Relaxed structures from a DFT study of interstitial N at the I2 stacking fault on (0001) in Os (P63/mmc)

They can include metastable forms and reference structures, such as a clean host or a free molecule. Learned potentials proposed many of the starting structures, and made any amorphous part.

A guest at one site (NOs144), relaxed in r2SCAN:
145
Lattice="8.2144 -4.7426 0 0 9.4852 0 -1.3691 -0.7904 25.9871" pbc="T T T"
Os 6.845 -3.953 2.112
Os 2.737 -1.581 2.106
Os 5.476 -1.581 2.108
Os 1.367 0.789 2.111
Os 4.107 0.789 2.107
Os 6.843 0.789 2.109
Os 0 3.161 2.106
Os 2.737 3.162 2.107
Os 5.477 3.161 2.107
Os 1.369 5.532 2.108
Os 4.106 5.531 2.109
Os -0.001 7.904 2.112
Os 4.109 -2.373 4.262
Os 6.843 -2.371 4.267
Os 0.001 0 4.258
Os 2.739 0.002 4.266
Os 5.475 -0.001 4.264
Os 1.371 2.371 4.266
Os 4.105 2.37 4.263
Os 6.846 2.368 4.267
Os 0 4.744 4.262
Os 2.738 4.742 4.264
Os 5.474 4.744 4.267
Os 1.368 7.111 4.267
Os 6.846 -3.952 6.425
Os 2.74 -1.582 6.415
Os 5.476 -1.579 6.434
Os 1.37 0.791 6.426
Os 4.108 0.79 6.433
Os 6.845 0.791 6.435
Os 0 3.163 6.415
Os 2.738 3.162 6.433
Os 5.476 3.161 6.414
Os 1.371 5.532 6.434
Os 4.108 5.532 6.435
Os 0.001 7.904 6.425
Os 0.002 0.001 8.548
Os 4.105 -2.37 8.559
Os 6.848 -2.368 8.574
Os 2.743 -0.002 8.572
Os 5.478 0.001 8.575
Os 1.37 2.376 8.572
Os 4.112 2.373 8.557
Os 6.843 2.37 8.573
Os 0 4.74 8.559
Os 2.74 4.743 8.575
Os 5.474 4.74 8.573
Os 1.373 7.114 8.574
Os 6.747 -3.9 10.692
Os 2.767 -1.601 10.725
Os 5.476 -1.605 10.744
Os 1.461 0.843 10.689
Os 4.083 0.795 10.744
Os 6.859 0.803 10.746
Os 2.73 3.138 10.744
Os 5.439 3.14 10.725
Os -0.003 3.196 10.725
Os 1.349 5.544 10.744
Os 4.125 5.538 10.746
Os -0.004 7.793 10.692
N 0 0 11.871
Os 5.448 -3.143 13.017
Os 4.09 -0.796 12.996
Os 6.866 -0.802 12.998
Os 2.775 1.602 13.017
Os 5.485 1.604 12.998
Os 1.356 3.939 12.996
Os 4.132 3.947 12.998
Os 0.003 6.289 13.017
Os 2.739 6.347 12.998
Os 1.467 -0.843 13.05
Os 0.004 1.692 13.05
Os 6.754 3.899 13.053
Os 4.11 -2.373 15.183
Os 6.841 -2.372 15.168
Os -0.002 -0.001 15.194
Os 2.74 0.002 15.169
Os 5.475 -0.001 15.167
Os 1.372 2.372 15.169
Os 4.103 2.369 15.185
Os 6.845 2.366 15.17
Os 0 4.745 15.183
Os 2.737 4.741 15.167
Os 5.472 4.744 15.17
Os 1.367 7.11 15.168
Os 5.475 -3.161 17.327
Os 1.369 -0.791 17.317
Os 4.107 -0.79 17.307
Os 6.844 -0.79 17.308
Os 0 1.581 17.317
Os 2.739 1.581 17.328
Os 5.476 1.58 17.309
Os 1.369 3.951 17.307
Os 4.107 3.952 17.309
Os 6.844 3.951 17.316
Os 0 6.322 17.327
Os 2.739 6.321 17.308
Os 4.106 -2.37 19.48
Os 6.847 -2.369 19.475
Os 0 -0.001 19.484
Os 2.741 -0.002 19.475
Os 5.477 0 19.478
Os 1.369 2.374 19.475
Os 4.109 2.372 19.479
Os 6.843 2.371 19.476
Os 0.001 4.741 19.48
Os 2.739 4.743 19.478
Os 5.476 4.74 19.476
Os 1.372 7.113 19.475
Os 5.477 -3.162 21.636
Os 1.37 -0.79 21.63
Os 4.109 -0.789 21.633
Os 6.846 -0.79 21.634
Os 0.001 1.581 21.63
Os 2.738 1.581 21.635
Os 5.478 1.58 21.635
Os 1.372 3.953 21.633
Os 4.108 3.953 21.635
Os 6.848 3.953 21.631
Os 0.001 6.324 21.636
Os 2.739 6.323 21.634
Os 4.106 -2.371 23.788
Os 6.846 -2.372 23.784
Os 0.001 0 23.791
Os 2.737 -0.001 23.786
Os 5.477 0 23.789
Os 1.369 2.37 23.786
Os 4.107 2.371 23.785
Os 6.846 2.372 23.784
Os 0 4.741 23.788
Os 2.738 4.742 23.789
Os 5.477 4.742 23.784
Os 1.369 7.115 23.784
Os 5.477 -3.163 25.945
Os 1.369 -0.791 25.945
Os 4.107 -0.791 25.94
Os 6.846 -0.79 25.942
Os 0 1.58 25.945
Os 2.738 1.581 25.944
Os 5.477 1.581 25.943
Os 1.369 3.952 25.94
Os 4.108 3.952 25.943
Os 6.845 3.952 25.938
Os -0.001 6.324 25.945
Os 2.739 6.323 25.942

A guest at one site (NOs144), relaxed in r2SCAN:
145
Lattice="8.2144 -4.7426 0 0 9.4852 0 -1.3691 -0.7904 25.9871" pbc="T T T"
Os 6.845 -3.953 2.109
Os 2.737 -1.58 2.112
Os 5.476 -1.581 2.11
Os 1.369 0.79 2.112
Os 4.106 0.79 2.11
Os 6.844 0.79 2.11
Os 0.001 3.16 2.112
Os 2.737 3.161 2.11
Os 5.475 3.161 2.111
Os 1.369 5.532 2.11
Os 4.106 5.532 2.11
Os -0.001 7.904 2.109
Os 4.106 -2.37 4.262
Os 6.847 -2.371 4.263
Os -0.001 -0.001 4.268
Os 2.739 -0.001 4.267
Os 5.477 0 4.268
Os 1.369 2.372 4.267
Os 4.107 2.371 4.268
Os 6.843 2.372 4.262
Os 0 4.74 4.262
Os 2.739 4.743 4.268
Os 5.476 4.739 4.262
Os 1.37 7.115 4.263
Os 6.841 -3.95 6.421
Os 2.738 -1.579 6.44
Os 5.479 -1.586 6.422
Os 1.37 0.791 6.429
Os 4.109 0.79 6.428
Os 6.852 0.792 6.422
Os 0.002 3.16 6.44
Os 2.739 3.163 6.428
Os 5.475 3.161 6.44
Os 1.366 5.538 6.422
Os 4.112 5.538 6.422
Os 0 7.9 6.421
Os -0.019 -0.011 8.549
Os 4.113 -2.365 8.569
Os 6.85 -2.377 8.57
Os 2.739 -0.002 8.569
Os 5.499 -0.012 8.551
Os 1.368 2.373 8.569
Os 4.111 2.373 8.569
Os 6.844 2.366 8.569
Os 0.008 4.744 8.569
Os 5.471 4.744 8.569
Os 2.739 4.768 8.551
Os 1.366 7.12 8.57
Os 6.831 -3.985 10.738
Os 5.506 -1.575 10.739
Os 1.168 0.674 10.696
Os 4.303 0.677 10.693
Os 6.853 0.756 10.739
Os 5.476 3.161 10.75
Os 2.738 3.388 10.693
Os 1.389 5.556 10.739
Os 4.082 5.557 10.739
Os -0.035 7.908 10.738
Os 2.734 -1.585 10.751
Os -0.005 3.16 10.751
N 2.737 1.58 11.313
Os 5.477 -3.163 13.007
Os 1.381 -0.813 13.012
Os 4.1 -0.816 13.012
Os 6.869 -0.797 13.006
Os -0.013 1.602 13.012
Os 5.499 1.602 13.011
Os 6.828 3.942 13.006
Os 1.344 3.958 13.012
Os 4.137 3.961 13.011
Os -0.001 6.324 13.007
Os 2.744 6.347 13.006
Os 2.734 1.578 13.225
Os 4.105 -2.375 15.176
Os 6.841 -2.37 15.177
Os -0.005 -0.003 15.175
Os 2.737 -0.029 15.2
Os 5.477 -0.003 15.174
Os 1.344 2.384 15.2
Os 4.129 2.384 15.198
Os 6.845 2.374 15.176
Os -0.004 4.742 15.176
Os 2.736 4.745 15.174
Os 5.479 4.741 15.176
Os 1.369 7.109 15.177
Os 5.476 -3.163 17.319
Os 1.362 -0.793 17.32
Os 4.112 -0.793 17.322
Os 6.843 -0.791 17.317
Os -0.006 1.576 17.32
Os 2.738 1.58 17.333
Os 5.48 1.576 17.32
Os 1.37 3.957 17.322
Os 4.104 3.957 17.32
Os 6.845 3.952 17.318
Os -0.001 6.323 17.319
Os 2.737 6.321 17.317
Os 4.107 -2.372 19.483
Os 6.845 -2.371 19.483
Os -0.001 -0.001 19.488
Os 2.738 -0.003 19.481
Os 5.478 -0.001 19.487
Os 1.367 2.372 19.481
Os 4.109 2.372 19.483
Os 6.846 2.372 19.482
Os -0.001 4.742 19.483
Os 2.738 4.744 19.487
Os 5.477 4.742 19.482
Os 1.369 7.113 19.483
Os 5.477 -3.162 21.639
Os 1.369 -0.791 21.637
Os 4.108 -0.79 21.639
Os 6.846 -0.791 21.64
Os 0 1.581 21.637
Os 2.738 1.581 21.639
Os 5.476 1.581 21.636
Os 1.369 3.952 21.639
Os 4.108 3.952 21.636
Os 6.845 3.952 21.641
Os 0 6.324 21.639
Os 2.738 6.324 21.64
Os 4.107 -2.371 23.79
Os 6.845 -2.372 23.791
Os -0.001 -0.001 23.79
Os 2.739 0 23.788
Os 5.475 0 23.791
Os 1.369 2.371 23.788
Os 4.106 2.371 23.79
Os 6.844 2.371 23.79
Os 0 4.742 23.79
Os 2.738 4.742 23.791
Os 5.476 4.741 23.79
Os 1.369 7.113 23.791
Os 5.477 -3.162 25.945
Os 1.369 -0.79 25.943
Os 4.106 -0.79 25.948
Os 6.845 -0.791 25.945
Os 0.001 1.58 25.943
Os 2.738 1.581 25.947
Os 5.476 1.581 25.945
Os 1.369 3.951 25.948
Os 4.107 3.951 25.945
Os 6.845 3.952 25.949
Os 0 6.324 25.945
Os 2.738 6.323 25.945

A guest at one site (NOs144), relaxed in r2SCAN:
145
Lattice="8.2144 -4.7426 0 0 9.4852 0 -1.3691 -0.7904 25.9871" pbc="T T T"
Os 6.846 -3.954 2.112
Os 2.737 -1.581 2.114
Os 5.476 -1.581 2.112
Os 1.368 0.789 2.115
Os 4.106 0.789 2.112
Os 6.844 0.789 2.113
Os 0 3.16 2.114
Os 2.736 3.161 2.112
Os 5.477 3.162 2.115
Os 1.369 5.532 2.112
Os 4.106 5.532 2.113
Os -0.001 7.905 2.112
Os 4.107 -2.372 4.267
Os 6.844 -2.372 4.268
Os 0 -0.001 4.272
Os 2.738 0 4.269
Os 5.476 0 4.271
Os 1.369 2.37 4.269
Os 4.106 2.37 4.268
Os 6.845 2.371 4.269
Os 0 4.742 4.267
Os 2.738 4.742 4.271
Os 5.477 4.742 4.269
Os 1.368 7.113 4.268
Os 6.849 -3.954 6.429
Os 2.741 -1.583 6.434
Os 5.478 -1.579 6.43
Os 1.367 0.789 6.428
Os 4.109 0.788 6.431
Os 6.844 0.79 6.429
Os -0.001 3.165 6.434
Os 2.738 3.164 6.431
Os 5.474 3.16 6.435
Os 1.372 5.533 6.43
Os 4.107 5.531 6.429
Os 0.001 7.908 6.429
Os 4.123 -2.38 8.562
Os 6.846 -2.37 8.567
Os 0.001 0 8.574
Os 2.741 0 8.566
Os 5.478 0.001 8.575
Os 1.371 2.373 8.566
Os 4.094 2.363 8.561
Os 6.846 2.37 8.566
Os 2.74 4.743 8.575
Os 5.476 4.744 8.566
Os 0.001 4.76 8.562
Os 1.371 7.113 8.567
Os 6.837 -3.954 10.724
Os 2.748 -1.585 10.72
Os 5.477 -1.574 10.731
Os 1.37 0.79 10.722
Os 4.109 0.777 10.732
Os 6.829 0.786 10.731
Os 0.002 3.172 10.72
Os 2.728 3.169 10.732
Os 5.473 3.159 10.719
Os 1.376 5.529 10.731
Os 4.096 5.52 10.731
Os -0.005 7.897 10.724
Os 1.582 -0.91 12.893
Os 0.003 1.824 12.893
Os 6.633 3.829 12.894
Os 5.475 -3.154 13.005
Os 4.13 -0.817 13.002
Os 6.865 -0.758 13.001
Os 2.749 1.587 13.007
Os 5.444 1.578 13.003
Os 4.089 3.925 13.003
Os 1.358 3.985 13.002
Os 0.006 6.318 13.005
Os 2.776 6.324 13.001
N -0.001 -0.001 13.456
Os 4.112 -2.376 15.174
Os 6.845 -2.37 15.177
Os 2.739 -0.004 15.177
Os 5.475 -0.001 15.167
Os 1.367 2.374 15.177
Os 4.098 2.366 15.174
Os 6.841 2.37 15.177
Os -0.001 4.748 15.174
Os 2.737 4.741 15.167
Os 5.473 4.739 15.177
Os 1.37 7.112 15.177
Os -0.002 -0.002 15.375
Os 5.469 -3.158 17.325
Os 4.106 -0.794 17.313
Os 6.846 -0.79 17.313
Os 2.745 1.584 17.325
Os 5.472 1.581 17.313
Os 4.106 3.948 17.313
Os 1.366 3.952 17.313
Os 0 6.315 17.325
Os 2.739 6.324 17.313
Os 1.392 -0.805 17.352
Os -0.001 1.608 17.352
Os 6.82 3.937 17.353
Os 4.108 -2.372 19.487
Os 6.84 -2.369 19.486
Os 0 -0.001 19.492
Os 2.744 0.002 19.485
Os 5.477 0 19.483
Os 1.374 2.375 19.485
Os 4.107 2.371 19.488
Os 6.844 2.364 19.485
Os 0 4.742 19.487
Os 2.738 4.742 19.483
Os 5.47 4.744 19.485
Os 1.369 7.107 19.486
Os 5.477 -3.162 21.647
Os 1.369 -0.791 21.641
Os 4.108 -0.79 21.643
Os 6.845 -0.79 21.642
Os 0 1.58 21.641
Os 2.738 1.58 21.646
Os 5.476 1.581 21.642
Os 1.37 3.952 21.643
Os 4.107 3.952 21.642
Os 6.846 3.952 21.642
Os 0 6.324 21.647
Os 2.739 6.323 21.642
Os 4.106 -2.371 23.794
Os 6.846 -2.371 23.794
Os -0.001 -0.001 23.803
Os 2.738 -0.001 23.794
Os 5.476 0 23.793
Os 1.368 2.371 23.794
Os 4.108 2.371 23.795
Os 6.844 2.372 23.793
Os 0 4.741 23.794
Os 2.738 4.742 23.793
Os 5.476 4.741 23.793
Os 1.37 7.114 23.794
Os 5.476 -3.161 25.949
Os 1.369 -0.791 25.948
Os 4.108 -0.79 25.95
Os 6.845 -0.791 25.949
Os 0 1.58 25.948
Os 2.739 1.581 25.949
Os 5.476 1.58 25.949
Os 1.37 3.952 25.95
Os 4.107 3.951 25.949
Os 6.845 3.951 25.949
Os 0.001 6.323 25.949
Os 2.738 6.323 25.949

A guest at one site (NOs144), relaxed in r2SCAN:
145
Lattice="8.2144 -4.7426 0 0 9.4852 0 -1.3691 -0.7904 25.9871" pbc="T T T"
Os 6.831 -3.944 2.094
Os 2.735 -1.597 2.094
Os 5.477 -1.583 2.1
Os 1.368 0.79 2.09
Os 4.118 0.799 2.094
Os 6.844 0.79 2.105
Os -0.015 3.166 2.094
Os 2.751 3.167 2.094
Os 5.473 3.16 2.099
Os 1.367 5.535 2.1
Os 4.106 5.532 2.105
Os 0 7.888 2.094
Os -0.056 -0.032 4.19
Os 2.791 -0.032 4.19
Os 1.368 2.433 4.19
Os 4.11 -2.367 4.268
Os 6.836 -2.367 4.261
Os 5.472 -0.006 4.268
Os 4.115 2.376 4.26
Os 6.84 2.375 4.268
Os 0.005 4.743 4.268
Os 2.731 4.742 4.268
Os 5.477 4.736 4.268
Os 1.368 7.103 4.261
Os 1.367 0.789 6.071
Os 6.845 -3.96 6.426
Os 2.745 -1.576 6.425
Os 5.477 -1.582 6.445
Os 4.108 0.782 6.426
Os 6.844 0.791 6.447
Os 0.007 3.165 6.425
Os 2.731 3.166 6.426
Os 5.475 3.161 6.445
Os 1.369 5.534 6.445
Os 4.107 5.532 6.447
Os -0.007 7.908 6.426
N 1.372 0.792 7.931
Os 4.11 -2.374 8.594
Os 6.848 -2.371 8.592
Os 5.481 0 8.594
Os 4.108 2.372 8.593
Os 6.844 2.37 8.594
Os -0.001 4.746 8.594
Os 2.741 4.746 8.594
Os 5.475 4.742 8.594
Os 1.371 7.116 8.592
Os -0.118 -0.068 8.739
Os 2.859 -0.068 8.74
Os 1.37 2.51 8.74
Os 6.82 -3.914 10.794
Os 2.709 -1.62 10.793
Os 5.499 -1.599 10.781
Os 1.369 0.791 10.829
Os 4.122 0.829 10.796
Os 6.845 0.79 10.771
Os 5.446 3.144 10.78
Os -0.048 3.156 10.793
Os 2.78 3.155 10.796
Os 4.107 5.532 10.771
Os 1.365 5.561 10.781
Os 0.021 7.863 10.794
Os 5.46 -3.162 13.032
Os 1.369 -0.781 13.032
Os 4.118 -0.789 13.034
Os 6.839 -0.77 13.032
Os 0.008 1.576 13.032
Os 2.736 1.579 13.03
Os 5.497 1.58 13.032
Os 1.376 3.961 13.034
Os 4.117 3.971 13.032
Os 6.849 3.954 13.034
Os -0.008 6.309 13.032
Os 2.753 6.307 13.032
Os 4.106 -2.371 15.188
Os 6.843 -2.37 15.186
Os -0.002 -0.001 15.186
Os 2.738 -0.003 15.187
Os 5.473 0 15.188
Os 1.367 2.373 15.187
Os 4.108 2.372 15.186
Os 6.845 2.372 15.188
Os 0 4.741 15.188
Os 2.737 4.74 15.188
Os 5.477 4.742 15.188
Os 1.369 7.111 15.186
Os 5.477 -3.162 17.317
Os 1.369 -0.792 17.317
Os 4.106 -0.791 17.324
Os 6.845 -0.791 17.32
Os -0.001 1.582 17.317
Os 2.738 1.581 17.316
Os 5.476 1.581 17.32
Os 1.368 3.951 17.324
Os 4.108 3.951 17.32
Os 6.846 3.952 17.321
Os 0.001 6.324 17.317
Os 2.737 6.323 17.32
Os 4.108 -2.372 19.481
Os 6.847 -2.372 19.483
Os 0 0 19.474
Os 2.738 0 19.479
Os 5.477 0 19.479
Os 1.369 2.371 19.479
Os 4.108 2.372 19.481
Os 6.846 2.372 19.481
Os 0 4.743 19.481
Os 2.739 4.743 19.479
Os 5.477 4.743 19.481
Os 1.369 7.115 19.483
Os 5.477 -3.162 21.633
Os 1.369 -0.789 21.635
Os 4.108 -0.79 21.632
Os 6.846 -0.79 21.632
Os 0.001 1.58 21.635
Os 2.738 1.581 21.632
Os 5.477 1.581 21.632
Os 1.37 3.952 21.632
Os 4.108 3.952 21.632
Os 6.847 3.953 21.637
Os 0.001 6.324 21.633
Os 2.739 6.324 21.632
Os 4.106 -2.371 23.779
Os 6.845 -2.37 23.782
Os 0 0 23.775
Os 2.739 -0.001 23.78
Os 5.476 0 23.78
Os 1.369 2.372 23.78
Os 4.108 2.372 23.779
Os 6.844 2.371 23.781
Os -0.001 4.741 23.779
Os 2.738 4.743 23.78
Os 5.475 4.741 23.781
Os 1.37 7.113 23.782
Os 5.475 -3.162 25.924
Os 1.371 -0.792 25.935
Os 4.108 -0.792 25.934
Os 6.845 -0.788 25.934
Os 0 1.583 25.935
Os 2.738 1.581 25.924
Os 5.474 1.579 25.934
Os 1.369 3.954 25.934
Os 4.105 3.951 25.934
Os 6.843 3.951 25.935
Os 0 6.322 25.924
Os 2.74 6.322 25.934

A guest at one site (NOs144), relaxed in r2SCAN:
145
Lattice="8.2144 -4.7426 0 0 9.4852 0 -1.3691 -0.7904 25.9871" pbc="T T T"
Os 4.107 2.371 0.305
Os 6.849 -3.956 2.123
Os 2.743 -1.583 2.123
Os 5.47 -1.582 2.123
Os 1.361 0.786 2.129
Os 6.852 0.786 2.129
Os 0.001 3.167 2.123
Os 1.364 5.529 2.123
Os 4.106 5.541 2.129
Os -0.002 7.91 2.123
Os 4.106 0.733 2.195
Os 2.688 3.19 2.195
Os 5.526 3.191 2.195
Os 4.107 -2.373 4.29
Os 6.844 -2.372 4.286
Os 0.001 0.001 4.292
Os 2.724 -0.005 4.297
Os 5.489 -0.005 4.297
Os 1.357 2.362 4.297
Os 4.107 2.371 4.301
Os 6.856 2.363 4.297
Os -0.002 4.744 4.29
Os 2.74 4.757 4.297
Os 5.474 4.757 4.297
Os 1.368 7.114 4.286
Os 6.847 -3.95 6.456
Os 2.739 -1.582 6.457
Os 5.477 -1.583 6.456
Os 1.369 0.791 6.466
Os 4.107 0.789 6.455
Os 6.846 0.79 6.465
Os -0.001 3.164 6.457
Os 2.736 3.163 6.455
Os 5.479 3.164 6.455
Os 1.368 5.535 6.456
Os 4.107 5.535 6.465
Os 0.002 7.906 6.456
Os 4.108 -2.369 8.592
Os 6.846 -2.371 8.589
Os -0.001 0 8.592
Os 2.739 -0.001 8.59
Os 5.476 -0.001 8.59
Os 1.369 2.373 8.59
Os 4.109 2.372 8.591
Os 6.847 2.373 8.59
Os 0.002 4.743 8.592
Os 2.737 4.744 8.59
Os 5.478 4.744 8.59
Os 1.37 7.115 8.589
Os 6.842 -3.95 10.745
Os 2.731 -1.586 10.746
Os 5.478 -1.586 10.745
Os 1.367 0.789 10.745
Os 4.102 0.796 10.738
Os 6.841 0.788 10.744
Os -0.008 3.159 10.746
Os 2.74 3.155 10.738
Os 5.469 3.158 10.739
Os 1.365 5.537 10.745
Os 4.103 5.531 10.744
Os 0 7.901 10.745
Os 5.479 -3.161 12.99
Os 1.373 -0.786 12.992
Os 4.11 -0.789 12.993
Os 6.849 -0.787 12.988
Os 0.006 1.582 12.992
Os 2.739 1.582 12.983
Os 5.481 1.582 12.991
Os 1.372 3.954 12.993
Os 4.11 3.956 12.991
Os 6.848 3.954 12.989
Os 0.002 6.326 12.99
Os 2.743 6.326 12.988
Os 4.107 -2.371 15.142
Os 6.844 -2.373 15.143
Os -0.001 0 15.144
Os 2.737 0 15.145
Os 5.475 0 15.143
Os 1.369 2.371 15.145
Os 4.105 2.37 15.144
Os 6.844 2.371 15.142
Os 0 4.742 15.142
Os 2.737 4.742 15.143
Os 5.474 4.742 15.142
Os 1.367 7.113 15.143
Os 5.475 -3.162 17.279
Os 1.37 -0.792 17.277
Os 4.105 -0.792 17.279
Os 6.848 -0.792 17.272
Os -0.002 1.583 17.277
Os 2.738 1.581 17.271
Os 5.476 1.583 17.277
Os 1.366 3.951 17.279
Os 4.109 3.951 17.277
Os 6.841 3.95 17.273
Os -0.001 6.323 17.279
Os 2.737 6.327 17.272
Os 4.107 -2.375 19.442
Os 6.842 -2.369 19.443
Os -0.003 -0.001 19.424
Os 2.738 -0.007 19.442
Os 5.479 -0.001 19.424
Os 1.363 2.375 19.442
Os 4.114 2.375 19.442
Os 6.849 2.374 19.441
Os -0.003 4.745 19.442
Os 2.738 4.746 19.424
Os 5.48 4.745 19.441
Os 1.369 7.111 19.443
Os 5.476 -3.162 21.61
Os 1.344 -0.803 21.586
Os 4.133 -0.802 21.587
Os 6.837 -0.785 21.593
Os -0.023 1.566 21.586
Os 2.738 1.581 21.562
Os 5.501 1.566 21.586
Os 1.372 3.981 21.587
Os 4.106 3.981 21.586
Os 6.854 3.957 21.592
Os 0 6.324 21.61
Os 2.739 6.314 21.593
Os 2.737 -0.148 23.647
Os 1.24 2.445 23.647
Os 4.237 2.446 23.647
Os 4.105 -2.374 23.776
Os 6.843 -2.367 23.777
Os -0.005 -0.003 23.774
Os 5.48 -0.002 23.775
Os 6.847 2.376 23.776
Os -0.004 4.742 23.776
Os 2.738 4.747 23.775
Os 5.481 4.742 23.776
Os 1.371 7.11 23.777
N 2.739 1.582 24.432
Os 5.476 -3.162 25.948
Os -1.366 -0.788 25.946
Os 6.843 -0.788 25.945
Os 0 6.324 25.948
Os 2.739 6.321 25.945
Os 1.371 -0.795 25.966
Os 4.104 -0.794 25.966
Os -0.003 1.585 25.966
Os 5.479 1.586 25.965
Os 1.365 3.952 25.966
Os 4.113 3.953 25.965

A guest at one site (NOs144), relaxed in r2SCAN:
145
Lattice="8.2144 -4.7426 0 0 9.4852 0 -1.3691 -0.7904 25.9871" pbc="T T T"
Os 6.839 -3.953 2.132
Os 2.737 -1.59 2.144
Os 5.478 -1.585 2.132
Os 1.369 0.791 2.124
Os 4.105 0.79 2.123
Os 6.849 0.79 2.131
Os -0.009 3.166 2.144
Os 2.737 3.16 2.123
Os 5.484 3.167 2.145
Os 1.366 5.537 2.132
Os 4.109 5.537 2.131
Os -0.004 7.9 2.132
Os 4.108 -2.372 4.291
Os 6.843 -2.373 4.29
Os 0 0 4.281
Os 2.738 0 4.279
Os 5.475 0.001 4.281
Os 1.369 2.371 4.279
Os 4.107 2.371 4.279
Os 6.846 2.37 4.291
Os 0 4.744 4.291
Os 2.738 4.741 4.281
Os 5.475 4.744 4.291
Os 1.366 7.113 4.29
Os 6.849 -3.953 6.454
Os 2.738 -1.579 6.453
Os 5.476 -1.578 6.453
Os 1.37 0.791 6.451
Os 4.107 0.791 6.451
Os 6.843 0.79 6.453
Os 0.001 3.161 6.453
Os 2.738 3.161 6.451
Os 5.476 3.162 6.453
Os 1.372 5.532 6.453
Os 4.106 5.532 6.453
Os 0.001 7.908 6.454
Os 4.108 -2.371 8.589
Os 6.845 -2.37 8.589
Os 0.002 0.001 8.591
Os 2.739 0 8.59
Os 5.476 0.002 8.59
Os 1.37 2.372 8.59
Os 4.108 2.372 8.589
Os 6.846 2.372 8.589
Os 0 4.743 8.589
Os 2.74 4.742 8.59
Os 5.477 4.743 8.589
Os 1.37 7.114 8.589
Os 6.842 -3.955 10.746
Os 2.735 -1.581 10.746
Os 5.472 -1.582 10.746
Os 1.364 0.788 10.746
Os 4.104 0.788 10.747
Os 6.84 0.789 10.746
Os -0.002 3.159 10.746
Os 2.734 3.16 10.747
Os 5.473 3.16 10.746
Os 1.365 5.53 10.746
Os 4.103 5.53 10.746
Os -0.004 7.903 10.746
Os 5.481 -3.16 12.999
Os 1.373 -0.788 12.998
Os 4.109 -0.788 12.999
Os 6.85 -0.789 12.999
Os 0.003 1.583 12.998
Os 2.743 1.584 12.999
Os 5.479 1.584 12.999
Os 1.372 3.952 12.999
Os 4.111 3.954 12.999
Os 6.849 3.954 12.999
Os 0.004 6.327 12.999
Os 2.741 6.327 12.999
Os 4.107 -2.372 15.156
Os 6.845 -2.373 15.155
Os -0.001 0 15.156
Os 2.737 -0.001 15.155
Os 5.476 -0.001 15.156
Os 1.368 2.371 15.155
Os 4.105 2.37 15.154
Os 6.844 2.371 15.156
Os -0.001 4.743 15.156
Os 2.737 4.743 15.156
Os 5.475 4.742 15.156
Os 1.367 7.115 15.155
Os 5.478 -3.161 17.292
Os 1.369 -0.79 17.294
Os 4.106 -0.789 17.292
Os 6.845 -0.793 17.292
Os 0 1.581 17.294
Os 2.737 1.58 17.294
Os 5.473 1.582 17.291
Os 4.106 3.949 17.291
Os 1.369 3.951 17.292
Os 6.846 3.953 17.291
Os 0.001 6.325 17.292
Os 2.735 6.325 17.292
Os 4.107 -2.373 19.454
Os 6.847 -2.372 19.464
Os 0 0 19.466
Os 2.738 0 19.465
Os 5.479 0.002 19.455
Os 1.369 2.372 19.465
Os 4.106 2.371 19.464
Os 6.846 2.37 19.454
Os -0.001 4.743 19.454
Os 2.741 4.744 19.455
Os 5.475 4.745 19.454
Os 1.369 7.115 19.464
Os 5.472 -3.161 21.614
Os 1.37 -0.789 21.622
Os 4.116 -0.794 21.601
Os 6.843 -0.786 21.613
Os 0.002 1.581 21.622
Os 2.738 1.581 21.621
Os 5.482 1.582 21.613
Os 6.837 3.947 21.6
Os 1.37 3.962 21.601
Os 4.111 3.957 21.613
Os -0.002 6.32 21.614
Os 2.741 6.32 21.613
Os 4.112 -2.36 23.78
Os 6.814 -2.354 23.755
Os -0.117 -0.068 23.76
Os 2.854 -0.066 23.761
Os 5.469 -0.009 23.78
Os 4.139 2.39 23.755
Os 6.84 2.382 23.779
Os 1.37 2.505 23.761
Os 0.012 4.741 23.78
Os 2.727 4.741 23.78
Os 5.483 4.733 23.779
Os 1.369 7.078 23.755
N 1.369 0.791 24.866
Os 5.483 -3.152 25.953
Os 1.368 -0.924 25.971
Os 4.138 -0.808 25.977
Os 6.841 -0.802 25.952
Os -0.117 1.647 25.971
Os 2.855 1.649 25.972
Os 5.469 1.591 25.953
Os 4.112 3.942 25.953
Os 6.813 3.934 25.977
Os 1.369 3.988 25.977
Os 0.011 6.325 25.953
Os 2.726 6.325 25.952
